Simulation summary

| Formula | Symmetry | Theory | Theoretical density [g/cm³] | Mean distance to the closest neighbouring atom [Å] | Lattice parameter a [Å] | c-axis lattice parameter [Å] | ⟨d⟩ from the In site to its 4 NNs [Å] |
|---|---|---|---|---|---|---|---|
| GaInAs₂ | P4̄m2, #115 | PBEsol | 5.458 | 2.530 | 4.152 | 11.80 | 2.613 |